DFT results

AgMg2GaSe4 [Pmn21] (+2.4% biaxial strain in the (010) plane) was studied in LDA, where its energy relative to the unstrained cell equals 6.497 meV/atom and its mean in-plane stress, positive in tension equals 1.734 GPa.

Within rigid-ion Morse (force field), orthorhombic TiSiO4 (titanium orthosilicate) [Cmmm] (ε_biax = +1.5% in the (001) plane) is found to have an energy relative to the unstrained cell of 5.487 meV/atom and a mean in-plane stress, positive in tension of 5.967 GPa.

monoclinic Co4Cu [Cm] ([100] axis strained by -3%, remaining dimensions unchanged) was studied in SevenNet-0 (machine-learned potential), where its energy relative to the unstrained cell equals 8.563 meV/atom and its uniaxial stress, positive in tension equals -8.724 GPa.

Within CHGNet 0.3.0 (machine-learned potential), diamond (carbon) (ε_biax = -1% in the (001) plane) is found to have an energy relative to the unstrained cell of 1.969 meV/atom and a mean in-plane stress, positive in tension of -5.876 GPa.